Relaxed structures from a DFT study of an O vacancy holding one H in amorphous In-Hf-Zn oxide (In:Hf:Zn = 3:1:2)

They can include metastable forms and reference structures, such as a clean host or a free molecule. Learned potentials proposed many of the starting structures, and made any amorphous part.

A periodic cell (Hf10In30O85Zn20), relaxed in r2SCAN:
145
Lattice="12.2257 0 0 0 12.2257 0 0 0 12.2257" pbc="T T T"
Hf 6.951 0.556 0.119
Zn 11.524 2.046 0.074
O 10.576 3.863 0.2
O 4.815 7.927 0.296
In 6.443 6.613 0.464
In 3.119 6.698 0.471
O 7.926 5.054 0.611
Zn 9.426 6.358 0.565
O 1.001 2.726 0.836
In 3.13 3.249 0.843
O 4.664 4.855 0.788
O 10.555 9.415 0.752
O 8.899 11.65 0.814
In 0.127 4.713 0.897
O 3.195 1.062 0.996
O 8.435 1.981 1.077
In 8.286 9.629 1.148
O 2.069 5.189 1.434
O 11.259 6.539 1.394
In 2.289 9.763 1.396
O 11.691 0.673 1.593
O 8.458 7.631 1.575
O 6.238 0.41 2.002
O 4.326 10.187 1.969
In 8.749 3.829 2.117
In 9.699 0.718 2.317
Hf 1.309 1.289 2.336
O 2.889 7.833 2.332
Zn 4.85 8.358 2.538
O 6.062 6.762 2.556
In 4.323 12.207 2.579
Zn 5.341 4.899 2.656
Zn 11.025 9.683 2.683
O 0.714 9.737 2.77
O 2.674 2.835 2.956
O 12.028 4.427 3.035
O 2.315 11.917 3.139
O 7.629 9.513 3.177
Zn 6.608 1.771 3.338
O 6.839 3.705 3.263
O 9.758 2.546 3.387
In 1.887 4.771 3.512
O 9.114 5.513 3.527
In 11.088 6.29 3.468
In 7.86 7.386 3.53
O 9.963 11.207 3.616
O 3.964 5.091 4.036
O 10.491 8.244 4.038
O 0.5 1.615 4.137
O 4.86 1.446 4.223
In 2.405 7.839 4.313
Zn 1.225 10.831 4.308
O 7.921 0.689 4.381
In 11.36 3.106 4.545
O 0.751 6.529 4.493
O 4.561 8.066 4.554
Zn 7.727 4.609 4.723
Hf 7.938 10.812 4.658
O 5.964 11.142 4.912
In 3.752 3.046 5.046
Zn 10.833 12.062 5.16
O 7.062 6.365 5.282
O 1.814 3.867 5.452
O 1.332 9.213 5.506
Zn 5.478 9.373 5.569
In 4.794 6.25 5.747
In 11.553 8.269 5.804
O 0.367 11.737 5.785
Zn 1.305 1.352 5.903
O 11.312 4.695 5.909
O 7.519 9.111 5.918
O 10.539 1.684 5.961
In 5.002 0.308 6.088
Hf 8.489 1.442 6.183
O 8.423 3.556 6.211
O 9.088 11.552 6.236
O 5.031 4.235 6.337
O 2.827 6.885 6.314
O 3.163 1.209 6.377
In 1.119 5.51 6.571
O 9.71 6.94 6.678
O 6.529 1.591 6.876
O 4.23 9.974 6.878
Hf 7.658 7.429 7.005
Hf 9.852 4.86 7.245
In 2.513 8.863 7.25
O 0.236 7.326 7.444
O 10.859 9.504 7.447
Zn 0.111 10.88 7.511
In 6.576 3.759 7.551
O 5.689 7.167 7.63
Zn 11.373 1.809 7.756
O 1.048 2.048 7.759
O 7.892 5.414 7.976
Zn 2.799 0.206 8.186
O 8.613 1.076 8.2
O 4.774 0.042 8.251
In 9.378 11.212 8.309
O 1.814 10.643 8.383
O 10.416 3.322 8.527
O 1.666 4.816 8.503
Zn 5.201 10.367 8.485
O 11.283 12.203 8.456
O 10.815 5.808 8.745
Hf 10.665 7.866 8.713
O 7.212 11.014 8.732
O 8.522 7.994 8.788
Hf 6.517 0.827 9.147
O 2.744 8.158 9.184
O 5.993 2.843 9.269
Hf 1.766 2.975 9.435
In 4.744 7.243 9.625
In 1.505 6.51 9.727
Zn 9.471 1.919 9.789
O 2.165 0.908 9.93
Zn 0.276 0.3 10.033
O 12.189 8.252 9.97
O 5.402 9.186 9.951
In 8.084 6.123 10.056
O 9.606 10.109 10.109
In 7.529 9.51 10.248
O 0.135 3.152 10.399
O 8.831 4.062 10.355
Hf 10.851 4.545 10.389
In 1.734 9.705 10.387
O 6.055 5.724 10.481
O 7.94 1.052 10.643
O 3.336 6.079 10.688
O 5.448 0.294 10.872
O 10.785 0.954 10.926
O 3.202 3.228 10.899
In 5.153 3.902 10.948
O 10.029 6.573 10.944
O 0.245 5.745 11.215
O 0.319 10.981 11.205
O 7.577 7.75 11.341
Zn 3.499 0.357 11.371
O 3.146 10.603 11.709
In 10.545 11.187 11.714
Zn 7.879 3.256 11.787
In 11.731 7.846 12.024
Zn 4.952 9.837 11.975
O 6.818 10.504 12.098
O 6.132 2.544 12.191
O 1.593 8.299 12.154

A periodic cell (HHf10In30O84Zn20, charge +1), relaxed in r2SCAN:
145
Lattice="12.2257 0 0 0 12.2257 0 0 0 12.2257" pbc="T T T"
Hf 6.852 0.539 0.129
O 5.972 2.596 0.065
O 10.604 3.77 0.125
O 7.949 7.969 0.1
In 3.066 6.599 0.438
In 6.277 6.584 0.482
Zn 9.322 6.52 0.605
O 7.925 5.166 0.66
O 4.706 5.114 0.792
O 10.493 9.374 0.815
O 8.777 11.728 0.762
In 2.931 2.907 0.881
In 0.043 4.64 0.914
O 2.978 0.716 1.026
O 0.895 2.43 1.147
O 11.406 0.378 1.191
O 8.215 2.068 1.228
In 2.362 9.699 1.223
In 8.285 9.739 1.239
O 2.021 5.01 1.323
O 11.136 6.526 1.366
O 6.185 0.364 2.013
O 4.264 10.183 2.038
Hf 1.043 0.523 2.155
In 9.65 0.878 2.238
In 8.608 3.981 2.234
O 2.883 7.839 2.244
O 0.767 10.653 2.166
O 6.162 7.069 2.499
Zn 4.841 8.461 2.638
Zn 11.204 9.899 2.628
Zn 4.967 4.698 2.669
In 4.313 12.181 2.679
O 3.48 3.2 2.881
O 12.052 4.411 3.027
Zn 6.605 1.837 3.21
O 9.759 2.699 3.311
O 6.681 3.816 3.253
O 7.959 9.36 3.295
In 1.932 4.634 3.443
O 9.12 5.752 3.422
In 11.176 6.306 3.496
O 9.955 11.381 3.465
O 2.485 0.014 3.603
O 0.066 1.268 3.728
In 7.81 7.329 3.688
O 10.818 8.322 3.844
O 3.777 5.532 4.078
O 7.965 0.861 4.336
O 5.004 1.371 4.3
In 2.538 7.61 4.281
O 0.894 6.34 4.443
In 11.412 3.021 4.476
Hf 8.111 11.089 4.517
O 4.596 8.078 4.631
O 6.118 11.123 4.803
Zn 7.191 4.505 4.948
Zn 11.382 12.165 4.898
Zn 2.182 11.019 5.011
In 3.866 2.928 5.051
O 1.789 3.554 5.327
O 1.492 9.183 5.277
H 11.292 10.516 5.254
O 7.004 6.434 5.413
Zn 5.312 9.548 5.515
In 11.627 8.748 5.694
O 11.285 4.673 5.837
O 10.564 1.595 5.896
In 4.742 6.272 5.864
O 5.331 4.196 6.002
O 0.839 12.053 5.999
In 5.068 0.225 6.096
Zn 1.54 1.617 6.116
Hf 8.529 1.451 6.242
O 8.389 3.556 6.187
O 3.715 10.47 6.252
O 8.784 11.511 6.293
O 2.784 6.881 6.425
In 1.003 5.543 6.506
O 3.42 1.427 6.648
O 9.476 6.971 6.802
O 6.77 9.114 6.795
O 6.539 1.559 6.995
Hf 9.816 4.895 7.189
O 0.054 7.434 7.206
In 2.511 8.881 7.185
Hf 7.452 7.315 7.28
Zn 0.12 11.002 7.455
In 6.495 3.688 7.644
O 10.783 9.604 7.579
Zn 11.303 1.842 7.721
O 0.932 2.226 7.828
O 5.539 6.707 7.823
O 7.856 5.265 8.071
O 8.662 1.113 8.246
Zn 5.901 10.156 8.24
O 4.984 11.886 8.206
Zn 3.015 12.175 8.209
O 11.284 0.022 8.407
O 1.623 4.831 8.417
O 1.79 10.541 8.354
In 9.445 11.218 8.386
O 10.405 3.382 8.494
Hf 10.615 7.863 8.626
O 10.836 5.806 8.705
O 8.416 7.835 9.07
O 7.442 11.104 9.065
Hf 6.507 0.818 9.19
O 2.778 8.113 9.152
O 5.783 2.852 9.336
Hf 1.813 2.978 9.418
In 1.508 6.46 9.714
O 2.214 0.864 9.79
Zn 9.433 1.958 9.836
In 4.698 7.224 9.772
O 5.72 9.041 9.825
O 12.193 8.135 9.89
Zn 0.284 0.294 9.957
In 8.136 5.881 10.11
O 9.737 10.015 10.213
Hf 10.886 4.498 10.349
In 1.667 9.627 10.313
O 8.849 3.906 10.433
O 0.219 3.135 10.451
In 7.731 9.431 10.481
O 6.164 5.802 10.636
O 3.333 5.852 10.629
O 7.832 1.225 10.72
O 10.772 0.943 10.811
O 5.382 0.302 10.869
O 3.154 3.068 11.048
O 9.966 6.464 10.965
In 5.022 3.983 11.056
O 0.353 10.98 11.136
O 0.221 5.717 11.21
Zn 3.435 0.265 11.31
O 3.179 10.498 11.553
Zn 4.981 9.806 11.714
In 10.614 11.234 11.821
Zn 7.78 3.223 11.871
In 11.674 7.79 11.96
O 4.696 7.882 12.104
O 1.544 8.211 12.094
O 6.74 10.512 12.127
Zn 11.558 2.014 12.195

A periodic cell (HHf10In30O84Zn20, charge +1), relaxed in HSE06:
145
Lattice="12.2257 0 0 0 12.2257 0 0 0 12.2257" pbc="T T T"
Hf 6.86 0.535 0.134
O 5.996 2.592 0.058
O 10.626 3.778 0.122
O 7.954 7.962 0.104
In 3.069 6.601 0.439
In 6.282 6.584 0.479
Zn 9.322 6.498 0.608
O 7.919 5.154 0.69
O 4.713 5.121 0.785
O 10.498 9.379 0.799
O 8.777 11.72 0.793
In 2.909 2.921 0.875
In 0.045 4.66 0.915
O 2.966 0.737 1.019
O 11.402 0.394 1.199
O 0.894 2.442 1.154
In 2.35 9.694 1.209
In 8.298 9.726 1.23
O 8.209 2.064 1.256
O 2.019 5.019 1.328
O 11.153 6.538 1.345
O 6.15 0.364 2.001
O 4.23 10.19 2.039
O 0.778 10.672 2.14
Hf 1.04 0.539 2.161
In 9.653 0.884 2.24
O 2.856 7.841 2.244
In 8.576 3.989 2.274
O 6.167 7.102 2.48
Zn 4.809 8.458 2.628
Zn 11.219 9.911 2.608
Zn 4.953 4.686 2.659
In 4.285 12.188 2.653
O 3.474 3.205 2.87
O 12.055 4.434 3.029
Zn 6.599 1.815 3.214
O 9.762 2.712 3.296
O 6.669 3.809 3.274
O 8.001 9.352 3.294
In 1.935 4.636 3.446
O 9.134 5.802 3.381
In 11.193 6.335 3.461
O 9.982 11.405 3.478
O 2.48 0.016 3.597
O 0.078 1.304 3.735
In 7.785 7.326 3.687
O 10.89 8.336 3.831
O 3.777 5.534 4.078
O 7.972 0.859 4.341
O 4.992 1.358 4.299
In 2.531 7.608 4.283
O 0.9 6.332 4.444
In 11.396 3.04 4.462
Hf 8.137 11.089 4.515
O 4.58 8.075 4.63
O 6.155 11.118 4.836
Zn 11.381 12.199 4.902
In 3.869 2.915 5.044
Zn 7.14 4.496 4.98
Zn 2.189 11.035 5.029
O 1.824 3.561 5.321
O 1.513 9.183 5.293
H 11.297 10.517 5.284
O 6.985 6.434 5.407
Zn 5.324 9.54 5.505
In 11.657 8.769 5.68
O 10.557 1.619 5.896
O 11.298 4.639 5.866
In 4.719 6.271 5.867
O 5.307 4.192 6.021
O 0.834 12.062 6
In 5.086 0.223 6.096
Zn 1.548 1.627 6.114
O 8.372 3.55 6.191
Hf 8.53 1.441 6.253
O 3.733 10.465 6.252
O 8.8 11.513 6.291
O 2.774 6.893 6.426
In 0.999 5.545 6.503
O 3.429 1.408 6.629
O 9.447 6.932 6.806
O 6.748 9.081 6.809
O 6.54 1.562 6.995
Hf 9.807 4.865 7.193
O 0.001 7.408 7.162
In 2.548 8.898 7.183
Hf 7.436 7.289 7.292
Zn 0.117 11.007 7.457
O 10.771 9.6 7.58
Zn 11.321 1.848 7.715
In 6.478 3.674 7.652
O 0.95 2.237 7.83
O 5.518 6.686 7.824
O 7.836 5.243 8.079
Zn 5.905 10.148 8.249
O 4.992 11.885 8.201
Zn 3.021 12.188 8.208
O 8.65 1.098 8.251
O 1.794 10.539 8.349
O 11.278 0.026 8.405
O 1.619 4.849 8.417
In 9.448 11.213 8.393
O 10.392 3.362 8.505
Hf 10.622 7.83 8.57
O 10.821 5.782 8.702
O 8.422 7.824 9.069
O 2.775 8.119 9.14
O 7.441 11.095 9.058
Hf 6.512 0.806 9.197
O 5.777 2.842 9.336
Hf 1.819 2.991 9.421
In 1.51 6.466 9.72
O 2.221 0.88 9.793
Zn 9.434 1.946 9.835
In 4.696 7.216 9.773
O 5.729 9.017 9.831
O 12.182 8.116 9.867
Zn 0.284 0.291 9.956
In 8.139 5.873 10.105
O 9.705 10.071 10.239
In 1.661 9.623 10.304
O 0.227 3.136 10.444
O 8.855 3.911 10.443
Hf 10.889 4.497 10.355
In 7.734 9.429 10.479
O 6.17 5.793 10.642
O 3.321 5.889 10.636
O 7.835 1.213 10.724
O 10.782 0.943 10.821
O 5.392 0.291 10.878
O 9.959 6.444 10.972
O 3.163 3.106 11.054
In 5.05 3.965 11.07
O 0.339 10.964 11.112
O 0.224 5.717 11.204
Zn 3.438 0.252 11.311
O 3.174 10.486 11.546
Zn 4.985 9.794 11.711
In 10.615 11.246 11.825
Zn 7.811 3.22 11.895
In 11.667 7.789 11.933
O 4.698 7.875 12.124
O 1.532 8.216 12.083
O 6.756 10.498 12.127
Zn 11.565 2.025 12.196

A periodic cell (HHf10In30O84Zn20, charge +1), relaxed in r2SCAN:
145
Lattice="12.2257 0 0 0 12.2257 0 0 0 12.2257" pbc="T T T"
Zn 11.546 1.989 0.03
O 5.927 2.634 0.018
Hf 6.828 0.567 0.116
O 10.604 3.759 0.171
In 3.064 6.616 0.418
In 6.257 6.584 0.434
O 7.931 5.197 0.664
Zn 9.266 6.653 0.691
O 4.692 5.112 0.769
O 10.508 9.375 0.812
O 8.791 11.667 0.815
In 2.973 2.932 0.883
In 0.066 4.63 0.929
O 2.97 0.723 1.075
O 8.232 2.054 1.152
O 0.918 2.438 1.17
In 2.367 9.724 1.239
In 8.227 9.659 1.21
O 11.422 0.409 1.324
O 2.039 5.016 1.31
O 11.228 6.497 1.397
O 6.178 0.448 2.01
H 8.99 7.612 2.047
O 4.303 10.185 2.007
In 8.694 3.937 2.136
Hf 1.086 0.571 2.23
O 2.867 7.869 2.245
O 0.785 10.683 2.211
In 9.581 0.814 2.262
O 6.136 7.042 2.463
Zn 4.842 8.454 2.636
Zn 11.236 9.885 2.634
Zn 5.023 4.747 2.67
In 4.345 12.163 2.706
O 3.503 3.226 2.895
O 12.087 4.433 3.052
Zn 6.582 1.9 3.241
O 6.752 3.848 3.249
O 9.823 2.644 3.253
O 7.846 9.468 3.287
In 1.956 4.666 3.435
In 11.14 6.312 3.482
In 7.885 7.332 3.531
O 9.139 5.536 3.647
O 10.078 11.347 3.631
O 2.525 12.171 3.649
O 0.331 1.412 3.943
O 10.821 8.372 3.927
O 3.762 5.633 3.996
O 7.997 0.842 4.287
O 5.001 1.395 4.314
In 2.53 7.605 4.281
In 11.391 3.085 4.491
O 0.809 6.418 4.512
O 4.589 8.113 4.616
Hf 8.069 11.076 4.551
Zn 11.286 0.034 4.849
Zn 7.587 4.644 4.795
O 6.088 11.155 4.833
Zn 2.139 10.923 5.009
In 3.833 2.921 5.081
O 1.843 3.671 5.346
O 7.067 6.505 5.334
O 1.394 9.123 5.329
Zn 5.306 9.551 5.536
In 4.794 6.281 5.795
In 11.653 8.358 5.784
Zn 1.407 1.441 5.937
O 10.542 1.639 5.896
O 11.328 4.66 5.913
O 0.597 11.808 5.886
O 5.226 4.22 6.025
In 5.03 0.238 6.095
Hf 8.506 1.473 6.238
O 8.419 3.578 6.206
O 3.67 10.407 6.27
O 8.803 11.543 6.311
O 2.827 6.852 6.41
O 3.269 1.285 6.543
In 1.109 5.443 6.509
O 9.59 7.03 6.767
O 6.837 9.186 6.759
O 6.524 1.579 6.962
Hf 9.85 4.923 7.237
Hf 7.497 7.359 7.205
In 2.484 8.824 7.208
O 0.198 7.316 7.412
O 10.843 9.553 7.403
Zn 0.098 10.922 7.503
In 6.506 3.753 7.562
Zn 11.304 1.855 7.727
O 0.96 2.138 7.722
O 5.585 6.8 7.758
O 7.875 5.325 8.036
O 8.676 1.18 8.236
Zn 5.894 10.194 8.201
O 4.96 11.923 8.188
Zn 2.975 12.155 8.19
O 11.279 0.015 8.412
O 1.621 4.757 8.449
O 1.778 10.521 8.37
In 9.423 11.269 8.368
O 10.454 3.416 8.52
Hf 10.594 7.953 8.699
O 10.682 5.88 8.823
O 8.425 7.856 9.026
O 7.43 11.154 9.05
Hf 6.467 0.877 9.182
O 2.771 8.104 9.176
O 5.79 2.905 9.273
Hf 1.76 2.904 9.392
In 1.501 6.447 9.665
In 4.718 7.243 9.737
O 2.181 0.823 9.79
O 5.676 9.095 9.78
Zn 9.429 1.968 9.871
O 12.174 8.173 9.94
Zn 0.25 0.275 9.981
In 8.171 5.94 10.108
O 9.773 9.957 10.087
In 1.671 9.624 10.341
O 0.169 3.07 10.44
O 8.846 3.93 10.44
Hf 10.88 4.504 10.398
In 7.698 9.466 10.424
O 3.357 5.846 10.592
O 6.178 5.808 10.588
O 7.81 1.231 10.702
O 5.347 0.362 10.848
O 10.738 0.907 10.873
O 3.11 3.047 11.021
In 4.96 4.024 10.986
O 9.955 6.489 11.1
O 0.24 5.697 11.187
O 0.347 10.98 11.17
Zn 3.411 0.28 11.324
O 3.172 10.52 11.567
Zn 4.98 9.819 11.716
Zn 7.706 3.275 11.836
In 10.617 11.201 11.851
In 11.691 7.758 11.989
O 4.677 7.893 12.061
O 7.808 8.046 12.085
O 1.553 8.222 12.108
O 6.723 10.587 12.102

A periodic cell (HHf10In30O84Zn20, charge +1), relaxed in HSE06:
145
Lattice="12.2257 0 0 0 12.2257 0 0 0 12.2257" pbc="T T T"
Zn 11.562 1.993 0.021
O 5.949 2.642 0.011
Hf 6.832 0.57 0.121
O 10.637 3.756 0.158
In 3.069 6.615 0.424
In 6.263 6.591 0.436
O 7.93 5.191 0.709
Zn 9.264 6.641 0.702
O 4.7 5.126 0.77
O 10.51 9.377 0.787
O 8.796 11.666 0.826
In 2.939 2.941 0.88
In 0.06 4.65 0.94
O 2.952 0.738 1.068
O 8.225 2.054 1.178
O 0.913 2.447 1.188
In 2.356 9.714 1.222
In 8.233 9.664 1.207
O 11.427 0.415 1.318
O 2.034 5.022 1.313
O 11.239 6.51 1.39
O 6.142 0.452 2
O 4.261 10.197 2.021
H 9.017 7.633 2.075
Hf 1.079 0.578 2.236
In 9.597 0.824 2.244
In 8.644 3.933 2.189
O 2.848 7.87 2.241
O 0.796 10.693 2.188
O 6.15 7.089 2.445
Zn 4.816 8.46 2.636
Zn 11.241 9.897 2.602
Zn 5.003 4.725 2.663
In 4.312 12.178 2.678
O 3.495 3.231 2.886
O 12.09 4.456 3.062
O 9.831 2.65 3.235
Zn 6.569 1.877 3.258
O 6.733 3.839 3.279
O 7.87 9.479 3.285
In 1.956 4.665 3.437
In 11.136 6.332 3.465
In 7.875 7.342 3.527
O 10.088 11.373 3.621
O 2.515 12.185 3.646
O 9.137 5.554 3.654
O 10.865 8.384 3.916
O 0.326 1.432 3.953
O 3.751 5.641 3.994
O 7.998 0.853 4.3
O 4.98 1.383 4.316
In 2.532 7.591 4.277
In 11.377 3.096 4.479
O 0.798 6.431 4.515
Hf 8.097 11.09 4.545
O 4.574 8.11 4.622
Zn 7.564 4.667 4.815
Zn 11.281 0.059 4.863
O 6.129 11.158 4.875
Zn 2.161 10.942 5.026
In 3.833 2.914 5.083
O 1.871 3.692 5.343
O 7.045 6.521 5.329
O 1.443 9.123 5.338
Zn 5.333 9.543 5.523
In 11.722 8.386 5.744
In 4.773 6.279 5.801
Zn 1.409 1.437 5.937
O 10.532 1.657 5.897
O 11.334 4.621 5.937
O 0.598 11.801 5.884
O 5.205 4.221 6.033
In 5.045 0.24 6.099
Hf 8.502 1.475 6.249
O 8.401 3.578 6.208
O 3.701 10.408 6.272
O 8.823 11.546 6.309
O 2.815 6.861 6.412
O 3.276 1.274 6.528
In 1.101 5.439 6.506
O 9.548 6.978 6.775
O 6.814 9.152 6.789
O 6.52 1.59 6.963
Hf 9.838 4.892 7.239
Hf 7.482 7.331 7.223
In 2.549 8.841 7.203
O 0.127 7.266 7.358
O 10.859 9.532 7.363
Zn 0.097 10.913 7.504
In 6.478 3.749 7.567
Zn 11.319 1.857 7.722
O 0.975 2.145 7.722
O 5.565 6.768 7.766
O 7.855 5.301 8.048
O 8.658 1.169 8.241
Zn 5.897 10.193 8.217
O 4.964 11.929 8.187
Zn 2.98 12.162 8.191
O 11.272 0.01 8.4
O 1.627 4.771 8.448
O 1.789 10.509 8.361
In 9.413 11.279 8.374
O 10.438 3.389 8.535
Hf 10.618 7.897 8.617
O 10.665 5.847 8.824
O 8.446 7.85 9.025
O 7.421 11.155 9.05
Hf 6.467 0.876 9.191
O 2.771 8.095 9.162
O 5.774 2.905 9.271
Hf 1.774 2.911 9.389
In 1.52 6.438 9.683
In 4.725 7.231 9.745
O 2.186 0.834 9.79
O 5.691 9.071 9.788
Zn 9.427 1.964 9.87
O 12.168 8.145 9.906
Zn 0.248 0.268 9.972
In 8.184 5.937 10.104
O 9.738 10.029 10.107
In 1.662 9.61 10.328
O 0.184 3.069 10.426
Hf 10.887 4.497 10.407
In 7.707 9.463 10.426
O 8.853 3.941 10.453
O 6.195 5.806 10.604
O 3.364 5.863 10.603
O 7.809 1.23 10.706
O 5.351 0.36 10.86
O 10.748 0.906 10.873
O 3.118 3.072 11.031
In 4.979 4.016 11.003
O 9.956 6.465 11.114
O 0.331 10.957 11.136
O 0.248 5.694 11.184
Zn 3.409 0.264 11.324
O 3.164 10.503 11.557
Zn 4.984 9.808 11.705
In 10.609 11.202 11.83
Zn 7.735 3.282 11.858
In 11.679 7.747 11.955
O 4.677 7.887 12.073
O 7.814 8.052 12.096
O 1.539 8.216 12.094
O 6.732 10.582 12.105

A periodic cell (HHf10In30O84Zn20, charge +1), relaxed in r2SCAN:
145
Lattice="12.2257 0 0 0 12.2257 0 0 0 12.2257" pbc="T T T"
O 7.909 7.926 0.002
Hf 6.846 0.569 0.062
O 5.973 2.608 0.055
O 10.661 3.738 0.12
In 3.041 6.596 0.423
In 6.271 6.52 0.496
O 8.862 11.747 0.624
O 7.943 5.146 0.716
Zn 9.302 6.529 0.681
O 4.638 5.042 0.764
O 10.54 9.396 0.766
In 2.988 2.965 0.915
In 0.039 4.649 0.955
In 8.353 9.725 1.016
O 2.995 0.731 1.062
O 11.525 0.387 1.221
O 8.211 2.066 1.197
O 0.947 2.463 1.198
In 2.386 9.712 1.212
O 2.008 5.036 1.347
O 11.141 6.554 1.386
O 6.19 0.391 1.957
O 4.357 10.113 1.951
In 9.695 0.857 2.085
Hf 1.126 0.588 2.225
O 2.84 7.861 2.231
O 0.835 10.699 2.176
In 8.62 3.918 2.291
O 6.035 6.801 2.546
Zn 4.835 8.349 2.614
Zn 11.3 9.941 2.578
In 4.354 12.101 2.638
Zn 4.999 4.859 2.699
O 3.5 3.235 2.93
O 7.596 10.102 2.879
Zn 6.519 1.871 3.146
O 12.077 4.481 3.067
O 9.912 2.601 3.177
O 6.664 3.806 3.261
H 7.477 9.209 3.292
In 1.928 4.647 3.464
O 9.199 5.548 3.53
In 11.128 6.373 3.484
O 10.106 11.447 3.535
O 2.555 12.156 3.618
In 7.836 7.174 3.745
O 0.368 1.433 3.943
O 10.932 8.468 3.857
O 3.682 5.666 4.011
O 4.999 1.28 4.284
In 2.504 7.62 4.265
O 7.937 1.032 4.369
In 11.381 3.099 4.489
O 0.775 6.462 4.542
Hf 8.153 11.334 4.49
O 4.571 8.099 4.603
Zn 11.26 0.091 4.857
In 3.8 2.801 5.043
Zn 7.099 4.338 5.027
Zn 2.169 10.967 5.019
O 6.26 11.083 5.039
O 1.452 9.157 5.333
O 1.846 3.661 5.369
O 6.912 6.255 5.494
Zn 5.35 9.503 5.518
In 11.714 8.431 5.727
In 4.72 6.256 5.786
Zn 1.374 1.446 5.933
O 10.546 1.676 5.902
O 11.351 4.654 5.927
O 0.581 11.798 5.861
O 5.215 4.12 5.981
In 5.06 0.195 6.117
O 8.474 3.613 6.172
O 3.719 10.429 6.238
Hf 8.46 1.588 6.328
O 8.923 11.61 6.262
O 2.814 6.876 6.434
O 3.254 1.23 6.505
In 1.086 5.457 6.513
O 9.501 6.973 6.763
O 6.507 1.534 7.012
O 6.536 8.919 6.979
Hf 9.843 4.876 7.216
Hf 7.489 7.22 7.248
In 2.556 8.866 7.194
O 0.138 7.321 7.36
O 10.831 9.54 7.369
Zn 0.099 10.903 7.481
Zn 11.328 1.843 7.715
O 0.99 2.118 7.741
In 6.138 4.19 7.849
O 5.531 6.35 7.877
O 7.917 5.277 8.131
O 4.923 11.922 8.229
Zn 2.96 12.189 8.174
O 8.672 1.154 8.277
Zn 5.774 10.181 8.272
O 1.795 10.527 8.342
In 9.424 11.264 8.316
O 1.657 4.771 8.436
O 11.289 12.223 8.387
O 10.459 3.384 8.522
Hf 10.623 7.91 8.642
O 10.732 5.854 8.783
O 8.429 7.818 9.05
O 7.407 11.131 8.973
Hf 6.491 0.89 9.12
O 2.806 8.099 9.156
O 5.653 2.898 9.297
Hf 1.817 2.918 9.386
In 1.507 6.453 9.663
O 2.215 0.835 9.79
In 4.715 7.184 9.796
O 5.679 9.015 9.829
Zn 0.298 0.29 9.915
Zn 9.451 1.991 9.871
O 12.192 8.166 9.894
O 9.767 9.967 10.058
In 8.198 5.937 10.177
In 7.706 9.447 10.341
In 1.715 9.619 10.312
O 0.228 3.093 10.42
Hf 10.915 4.5 10.376
O 8.88 3.941 10.465
O 3.328 5.836 10.617
O 6.196 5.757 10.641
O 7.801 1.298 10.668
O 5.372 0.362 10.836
O 10.802 0.946 10.818
O 3.107 3.033 11.055
In 4.97 3.97 11.069
O 10.008 6.476 11.071
O 0.387 10.979 11.093
O 0.263 5.71 11.203
Zn 3.449 0.281 11.311
O 3.212 10.506 11.555
In 10.671 11.224 11.739
Zn 5.009 9.778 11.781
Zn 7.772 3.278 11.886
In 11.695 7.758 11.945
O 6.784 10.548 11.991
O 4.709 7.844 12.126
O 1.559 8.222 12.078
Zn 11.681 2.007 12.172
